near-interface V_Si in the HfO$_2$/SiO$_2$/Si(001) gate stack, interface 1: upper (001) face of Si next to SiO$_2$, distance into Si: 7.2 Å, site coordination: 4 Si by HISS (remark: one site in one model; the defect moves or rebonds away from this site; the same calculation in HSE06 missed its lab check) => defect level (-1/-2) above E$_V$ of silicon 1.35 eV
silicon vacancy close to the Si(111)/SiO$_2$ interface, 1.9 Å from interface 1 into the Si, bonded to 4 Si atoms by HISS (remark: one site in one model; a metastable level in HSE06; a nearby site is lower; a lower state of another sort isn't counted; the carrier is trapped on other atoms nearby; the same calculation in HSE06 missed its lab check) => defect level (-1/-2) above E$_V$ of silicon 1.35 eV